Ru(0001) (clean) vs. a-SiO2 (4.1 OH nm⁻²), initial uptake of (2,4-dimethylpentadienyl)(ethylcyclopentadienyl)ruthenium after the inhibitor trimethoxy(propyl)silane (100 Pa; a full layer wherever it stays), precursor at 10 Pa
functional: transition-state theory on rev-vdW-DF2//r²SCAN+rVV10 (no better than guessing on published processes)
remark: this method missed its lab check on sticking probabilities; first steps on ideal surfaces, not a film's selectivity; one patch of a glass that a learned potential made; the limits are for a further step that takes 1 s or no time; the slab has a lower form; this approach missed its lab check on selectivity; uptake on Ru(0001) may be too high; uptake on SiO2 is rough
lower limit of log_10[R_uptake(Ru(0001))/R_uptake(SiO2)] at 150 °C: -19.5
maximum log10 ratio of uptake rates, Ru(0001) over SiO2, at 150 °C (upper bound): -10.1